Calculated properties

DFT (PBEsol) gives an orthorhombic B₄RuZn(1 1 0) slab (Pmm2) (9.8 Å film) a work function of 4.22 eV.

RPBE predicts that the (100) surface of VNbO4 (I-4m2) (3.9 Å film) has a work function of 4.39 eV.